DFT results

Task: estimate the LAK on r2SCAN geometries result for an In atom (bonded to 6 O; 3.52 Å from the defect) at interstitial H (charge -1; as H on metal; nearest metals Ga at 1.7 Å, Zn at 1.7 Å, Zn at 2.8 Å, Ga at 3.1 Å and Zn at 3.2 Å) in a-InGaZnO4 (remark: such values missed their lab check, which had only other elements; a learned potential made the glass; usually not the lowest form at this charge).
Answer: indium-115 quadrupolar coupling C_Q -208 MHz